Calculated properties

r2SCAN+rVV10//rev-vdW-DF2 predicts that Br loss from MoO₂Br₂* to give MoO₂Br* and Br* on the Si-terminated (112) facet of tetragonal-phase MoSi₂ already carrying 8.1 Cl adatoms per nm² (1.24 nm² cell) (remark: the same calculation in rev-vdW-DF2 missed its lab check on clean surfaces' barriers; the layer has a lower arrangement that the search missed; the barrier may be far too high, as the path may not begin at the reactant's lowest pose; the saddle has no imaginary mode on a rigid slab; the surface itself rearranges; the layer rearranges into a higher form than its reference, and a lower one may exist; may include a further rebuilding of the surface) has an Ea,app (from the gas-phase reactant) of 0.65 eV.
r²SCAN gives an O atom (bonded to 3 In and 1 Zn; 3.04 Å from the defect) at interstitial H (charge -1; as H on metal; nearest metals In at 1.8 Å, Ga at 2.5 Å, Zn at 2.7 Å, In at 3.0 Å and Ga at 3.1 Å) in amorphous mixed oxide of indium, gallium and zinc in the atomic proportions 3:2:1 (remark: not checked against measurements; a learned potential made the glass; usually not the lowest form at this charge; without the cell's charged background, about 0.2 eV higher per unit of positive charge; with the core hole its sign may differ) an initial-state O 1s core-level shift (CLS) from the mean O binding energy in the defect-free film of -0.03 eV and an initial-state contribution to the O 1s binding energy shift, referenced to the same atom with no defect present of -0.10 eV.
r²SCAN gives gallium antimonide (F-43m) (under a constant hydrostatic pressure of 8 GPa, in shear on (111) along [11-2], other stresses relaxed, stress and strain counted from the hydrostatic state) a relative volume change at 21% shear strain of -1.3 %, a relative volume change at 24.5% shear strain of -1.8 % and a relative volume change at 28% shear strain of -2.5 %.
rev-vdW-DF2 predicts that the reaction HI* → H* + I* on Rh(111) precovered with 1.9 acac per nm² (1.57 nm² cell, acac: acetylacetonate) (remark: not checked against measurements) has a reaction energy at infinite separation of the adsorbed species of -1.99 eV.
r2SCAN + harmonic transition-state theory gives Ge dangling bond with two Ge and one O back bonds near the Ge(001)/HfO₂ interface (0.4 Å into the Ge from interface 2, the lower (001) face of Ge against HfO2, total charge 0, reaction: Ge-H → bare Ge + H in a nearby bond) (remark: one path at one site in one model; only H's modes are counted; no tunnelling; not checked against measurements) a ratio of forward rate constants for H and D, kf(H)/kf(D), at 125 °C of 1.9, a ratio of forward rate constants for H and D, kf(H)/kf(D), at 400 °C of 1.6, a reverse H/D kinetic isotope effect at 125 °C of 1.6 and a reverse H/D kinetic isotope effect at 400 °C of 1.5.
DD-RSH-CAM gives interstitial Si in orthorhombic Sb2Se3 (Pnma) (remark: a further charge may be stable; a lower state may be missing; this method missed its lab check) a highest thermodynamically stable charge state of 4 e and a lowest stable defect charge state of 0.00 e.
harmonic transition-state theory on optB88-vdW//rev-vdW-DF2 gives the reaction ZrBr₄* + SiCl₃* → ZrBr₃* + SiBrCl₃* on Si-terminated ZrSi₂(021) (axes c < a < b) (remark: the same calculation in rev-vdW-DF2 missed its lab check on barriers; close to its periodic image, so may depend on the cell's size; only an estimate, as no saddle converged; further bonds break past the saddle) a common logarithm of the rate constant of the forward reaction in s⁻¹ per site, at 200 °C and unit coverages of -1.4, a common logarithm of the rate constant of the forward reaction in s⁻¹ per site, at 300 °C and unit coverages of 1.1, a common logarithm of the rate constant of the forward reaction in s⁻¹ per site, at 400 °C and unit coverages of 2.8 and a base-10 logarithm of the per-site reverse rate constant in s⁻¹ at 300 °C and unit coverages of 9.4.
harmonic transition-state theory on optB88-vdW//rev-vdW-DF2 predicts that the dissociation of adsorbed SiBr₃CH₃ to adsorbed SiBr₃ and CH₃ on Si-terminated HfSi(210) (lattice constants b < c < a) (remark: the same calculation in rev-vdW-DF2 missed its lab check on barriers; the path may rise further; only an estimate, as no saddle converged; further bonds break past the saddle) has a log10 of the rate constant of the forward reaction in s⁻¹ at 200 °C of 11.2, a log10 of the rate constant of the forward reaction in s⁻¹ at 300 °C of 11.4, a log10 of the rate constant of the forward reaction in s⁻¹ at 400 °C of 11.5, a base-10 logarithm of the per-site reverse rate constant in s⁻¹ at 300 °C and unit coverages of 4.3 and a reactive sticking coefficient at 300 °C (log10) of 0.0.
CCSD(T)//ωB97X-D3(BJ) gives the gas-phase dissociative ionization e⁻ + PtCl2(CO)2 → PtCl2(CO) + CO⁺ + 2 e⁻ (remark: not checked against measurements) an Eth (thermochemical, 0 K) of 15.77 eV.
HSE06 predicts that the Mn interstitial in boron carbide (Cm) (remark: a lower state may be missing; less sure for a partly filled d or f shell; the host's gap may be too narrow; this method missed its lab check) has a charge-state transition level (2+/+) referenced to the VBM of 1.27 eV, a charge-state transition level (2+/+) under the CBM of 2.53 eV, a charge-state transition level (+/0) referenced to the VBM of 1.97 eV, a charge-state transition level (+/0) under the CBM of 1.83 eV, a charge-state transition level (0/-) referenced to the VBM of 2.88 eV and a charge-state transition level (0/-) under the CBM of 0.92 eV.
DD-PBE0 on HSE06 geometries gives a Li atom occupying a Ga lattice site complexed with the H interstitial in gallium(III) nitride (charge +1, spin 1, about Cs symmetry) a total net spin on gallium atoms of -0.04 electrons, a total net spin on hydrogen atoms of 0.01 electrons, a total net spin on lithium atoms of 0.07 electrons and a total net spin on nitrogen atoms of 1.97 electrons.
r2SCAN on HSE06 geometries predicts that an Y atom occupying an Al lattice site in aluminum nitride (charge +1, spin 1/2, about Cs symmetry, nucleus: Al with 4 N at 1.85 to 1.91 Å, 1.91 Å from the atom with the most spin, mean of 2 alike) has a ²⁷Al CQ of 6.86 MHz and a Voronoi atomic spin population ρ of -0.006 electrons.
optB86b-vdW on r2SCAN geometries predicts that vacancy-mediated Ir diffusion in Al₃Ru₂ (I4/mmm) (on Ru's site, paired with a vacancy of Ru) (remark: not checked against measurements) has a solute–vacancy binding energy (positive = attractive) of 0.08 eV.
r2SCAN+rVV10 gives a surface Al atom (bonded to 2 F and 2 O, and to F of the adsorbate; 1.0 Å below the adsorbate-free surface's top heavy atom) beside reacted F2 (split into 2 × F (on Al)) on F/a-Al₂O₃ at 7.2 F atoms nm⁻² (coverage 0.90 per nm²) (remark: one small patch, and a learned potential made the glass; the surface is metastable, as it has a lower form; other products may be lower) a smallest bond length d(Al–F) of 1.66 Å, a maximum Al–F bond length of 1.76 Å, a smallest bond length d(Al–O) of 1.89 Å, a maximum Al–O bond length of 2.04 Å and a distance from surface Al to the bonded F atom of the adsorbate of 1.90 Å.
HSE06 predicts that interstitial Re in diamond cubic Si (Fd-3m) (charge 0, spin 1/2, about D2 symmetry, nucleus: Si with 4 Si at 2.35 to 2.39 Å and 1 Re at 2.72 Å, 2.72 Å from the atom with the most spin, mean of 2 alike, the higher in axial coupling's size of 2 such) has a Voronoi atomic spin population ρ of 0.007 electrons, a Ns↑ − Ns↓ in the atom's PAW sphere of -0.003 electrons, a Np↑ − Np↓ in the atom's PAW sphere of -0.010 electrons and a d-projected spin magnetization within the atom's PAW sphere of 0.007 electrons.
r²SCAN gives an extra Cl atom in amorphous Ru80P20 (mean over cells, without zero-point energy) (remark: not checked against measurements; a most stable site has a host atom moved to another place, and a lower one may have been missed; a site's energy may be too low, if the glass itself settled; for H in metallic glasses such barriers are mostly above the measured ones; a learned potential made the glass) a diffusion energy barrier of 2.36 eV.
r2SCAN+rVV10//rev-vdW-DF2 predicts that the step MoCl₅* + Si* → MoCl₄* + SiCl* on Mo(321) with a preadsorbed Si coverage of 5.4 nm⁻² (1.11 nm² cell) (remark: the same calculation in rev-vdW-DF2 missed its lab check on clean surfaces' barriers; an adsorbed state may be short-lived; it may split as it lands; a lower minimum lies just before the saddle; the top lies below the separated reactants or products) has an Ea relative to separately adsorbed reactants of -0.11 eV.
rev-vdW-DF2 gives Ru(EtCp)2 adsorbed on Al-terminated RuAl(100) precovered with 13.6 H per nm² (1.61 nm² cell) a q_ads (Bader) of -0.05 e, a work function change upon adsorption, ΔΦ of -1.26 eV and a highest adsorbate normal-mode frequency (harmonic approximation) of 3152 cm-1.
r2SCAN-D4//ωB97X-D3(BJ) gives the gas-phase ion-pair formation e⁻ + RuH(hfac)(CO)2 → RuH(hfac)(CO)⁻ + CO⁺ + e⁻ (hfac: hexafluoroacetylacetonato) (remark: not checked against measurements) an Eth (thermochemical, 0 K) of 13.86 eV.
HISS predicts that interstitial H in the HfO₂/Si(001) interface region (7.9 Å into the Si from interface 2, the lower (001) face of Si against HfO2, bonded to 2 Si at charge +1, bonded to 1 Si at charge -1) (remark: one site in one model; a metastable level in HSE06; the same calculation in HSE06 missed its lab check) has a thermodynamic charge-state transition energy (+1/0) from the top of the silicon valence band of 1.14 eV.
transition-state theory with Eckart tunneling on r2SCAN-D4//ωB97X-D3(BJ) predicts that the gas-phase reaction MoCp2 + Si(OH)2(OSiH3)2 → MoH(OSi(OH)(OSiH3)2)Cp2 (second reactant: a molecular model of a geminal silanol; surface modeled: silica) (remark: not checked against measurements; needs a change of spin, so may be far slower; another path, which needs no crossing of spins, may set the rate) has a log10 k (k in cm³ molecule⁻¹ s⁻¹, 100 °C, singlet path, high-pressure limit) of -18.5, a log10 k (k in cm³ molecule⁻¹ s⁻¹, 200 °C, singlet path, high-pressure limit) of -18.3, a log10 k (k in cm³ molecule⁻¹ s⁻¹, 300 °C, singlet path, high-pressure limit) of -18.2 and a log10 k (k in cm³ molecule⁻¹ s⁻¹, 400 °C, singlet path, high-pressure limit) of -18.0.
G0W0@ωB97X-D3(BJ)//ωB97X-D3(BJ) gives gaseous MnCp(CO)(N2) (name: carbonyl(cyclopentadienyl)(dinitrogen)manganese) (remark: not checked against measurements; a ground state's spin is unsure) an ionisation energy of occupied level 1, counted from the highest, degenerate levels grouped of 6.6 eV, an ionisation energy of occupied level 2, counted from the highest, degenerate levels grouped of 6.9 eV, an ionisation energy of occupied level 3, counted from the highest, degenerate levels grouped of 7.2 eV, an ionisation energy of occupied level 4, counted from the highest, degenerate levels grouped of 7.9 eV, an ionisation energy of occupied level 5, counted from the highest, degenerate levels grouped of 8.1 eV and an ionisation energy of occupied level 6, counted from the highest, degenerate levels grouped of 8.4 eV.
r2SCAN+rVV10 gives the etch step (*Ge)(*GeH)2Ge(OH) + H2O(g) + NH3(g) → (*GeH)2Ge(OH)2 + *GeH + NH3(g) (H2O breaking the Ge-Ge back bond, with NH3 as the proton's relay) on H-terminated Ge(110) (one H per surface Ge atom) (1.36 nm² cell) a bond length d_Ge–O in the product for the bond formed in the reaction of 1.80 Å and a bond length d_Ge–H in the product for the bond formed in the reaction of 1.54 Å.
HSE06 ΔSCF on r2SCAN+rVV10 geometries predicts that a surface In atom (bonded to 4 O, and to 2 F of the adsorbate; 1.1 Å below the adsorbate-free surface's top heavy atom; one of 2 alike) beside reacted MoF6 (split into F5MoO (with O from the slab, on In) and F (on In)) on fluorinated bixbyite In₂O₃(111) at a bridging F coverage of 3.4 nm⁻² (coverage 0.56 per nm²) (remark: its lab check passed, but had no case like this; its calibration, in a metal, may not carry over; other products may be lower) has an EB(In 3d5/2) (adsorbate-free surface E_vac = 0, calibrated to one experimental line) of 450.27 eV.
r²SCAN predicts that a Ga atom (bonded to 4 O; 3.54 Å from the defect) at an O vacancy (charge +2; the missing O was bonded to 2 In, 1 Ga and 1 Zn; nearest metals Ga at 1.6 Å, Zn at 1.9 Å, In at 2.5 Å, In at 2.7 Å and In at 3.3 Å) in amorphous mixed oxide of indium, gallium and zinc in the atomic proportions 2:1:2 (remark: such values missed their lab check; a learned potential made the glass; includes a lasting rearrangement of the glass) has a quadrupole interaction constant C_Q of the ⁷¹Ga nucleus of -22.5 MHz and a quadrupole asymmetry parameter η of 0.77.
HSE06 predicts that a F atom occupying an O lattice site complexed with a Zr atom occupying a Si lattice site in alpha-quartz silicon dioxide (P3₂21) (in its lowest form at each charge) (remark: not checked against measurements) has a formation energy relative to the unstrained crystal at -1.5% hydrostatic volume strain, charge +1, Fermi energy at the valence band edge of 29 meV, a formation energy relative to the unstrained crystal at +1.5% hydrostatic volume strain, charge +1, Fermi energy at the valence band edge of -20 meV, a formation enthalpy change of the defect in charge state +1 with -2% equibiaxial strain in the (001) plane, Fermi energy at the valence-band edge of 80 meV, a formation enthalpy change of the defect in charge state +1 with +2% equibiaxial strain in the (001) plane, Fermi energy at the valence-band edge of -23 meV, a ΔE_form (-1% strain, uniaxial stress ∥ [100], q = +1, EF at VBM, most stable orientation) of -31 meV and a ΔE_form (+1% strain, uniaxial stress ∥ [100], q = +1, EF at VBM, most stable orientation) of -50 meV.
ωB97M-V//ωB97X-D3(BJ) gives the gas-phase dissociation Sb(NEtMe)2(OH)⁻ → Sb(NEtMe)2⁻ + OH (remark: not checked against measurements; the ion is at best metastable) an energy change on dissociation at 0 K of 2.44 eV.
r²SCAN gives a Ga atom (bonded to 4 O; 3.40 Å from the defect) at interstitial H (charge -1; as H on metal; nearest metals Ga at 1.7 Å, Ga at 1.8 Å, Ga at 2.6 Å, Zn at 2.7 Å and In at 3.1 Å) in amorphous mixed oxide of indium, gallium and zinc in the atomic proportions 1:4:1 (remark: not checked against measurements; a learned potential made the glass; usually not the lowest form at this charge; without the cell's charged background, about 0.2 eV higher per unit of positive charge; with the core hole its sign may differ) an initial-state Ga 1s core-level shift (CLS) from the mean Ga binding energy in the defect-free film of -0.23 eV and an initial-state contribution to the Ga 1s binding energy shift, referenced to the same atom with no defect present of -0.17 eV.
BEEF-vdW on rescaled rev-vdW-DF2 geometries gives diffusion of F toward the bulk at the Ni/Si-terminated NiSi(010) surface (axes b < a < c, the most weakly bound atom of an adsorbed layer of 5.2 F atoms/nm² (3 per cell), with the others left on the surface, from its most stable site on the surface to that up to 2.15 Å deep) (remark: not checked against measurements; the saddle leads to a state with a displaced host atom) an effective barrier for the overall process, ZPE not included of 3.92 eV.
r²SCAN predicts that Ag diffusion in bulk fcc Ir (remark: this method missed its lab check) has an activation enthalpy of diffusion, including any defect formation enthalpy of 4.04 eV.
PBEsol ΔSCF on r2SCAN+rVV10 geometries gives an O atom (bonded to C, and to Hf of the surface) of intact adsorbed Mo(CO)6 on amorphous HfO2 with 6.7 F per nm² (coverage 0.84 per nm²) (remark: not checked against measurements; one small patch, and a learned potential made the glass; the surface is metastable, as it has a lower form) a core-level O 1s binding-energy shift relative to O bonded to C in gaseous hexacarbonylmolybdenum of -0.06 eV.
HISS gives interstitial H near the a-Al₂O₃/a-InGa₃Zn₂O₈ interface (6.4 Å into the amorphous InGa3Zn2O8 from interface 1, bonded to 1 O at charge +1, bonded to 2 Zn at charge -1, Fermi level at the VBM of amorphous InGa3Zn2O8, against H2 molecules) (remark: one site in one model; its depth differs with its charge; not checked against measurements) a formation energy of the defect with charge q = -1 of 4.27 eV.